Computed values

| Crystal | Space group | Case | Theory | Remark | CBM depth below vacuum [eV] |
|---|---|---|---|---|---|
| Fe(TeO3)F | P21/c | (001) surface, ending in O over Te, from the bulk band edges | HSE06 | - | 2.80 |
| Cu2HgO4 | I41/amd | (001) surface, ending in half a plane of Hg over 2 O, from the bulk band edges | HSE06 | - | 4.59 |
| C24H28Nd2O26(110) | P-1 | outermost layer O (out of 4 O), subsurface 3 H (out of CH4O), CHO (out of CH4O), 3 O (out of 4 O) and H, from the bulk band edges | HSE06 | 4f levels left out | 2.81 |
| LiSr2NH2(101) | Pnma | outermost layer SrH, subsurface H, from the bulk band edges | HSE06 | - | 0.78 |